When a 2D sheet of monoclinic S4SnZr (P21/m) (1 layer) is calculated with optB86b-vdW, the electron affinity χ is 5.4 eV.

When monoclinic AlIn7Se8 (Cm) is calculated with PBEsol+D3(BJ) (remark: doubtful: it includes the strain energy of another functional's geometry), the formation energy referenced to the P63/mmc phases of InSe and AlSe is 3.241 meV per atom.